DFT results

At the RPBE level, boundary diffusion of Co in hcp Ru along the (10-13)[1-210] symmetric tilt boundary (remark: the same calculation in r2SCAN missed its lab check) shows a Co_Ru–V_Ru pair migration barrier along [1-210] of 1.05 eV, a Co_Ru–V_Ru pair migration barrier along [30-3-2] of 2.56 eV, a diffusion barrier of the Co interstitial or interstitialcy along [1-210] of 1.91 eV and a diffusion barrier of the Co interstitial or interstitialcy along [30-3-2] of 2.85 eV.